r2SCAN meta-GGA gives W5O12 [#4] (remark: the magnetic order is undecided) a magnetic moment of 0.0 Bohr magnetons per atom.

r2SCAN+rVV10 with HSE06 band edges gives P41212 SiO2(001) on P21/m Zn3Mo2O9(10-2) a barrier height for holes going from the film to the substrate of -0.992 eV and a barrier height for electrons going from the substrate to the film of 2.16 eV.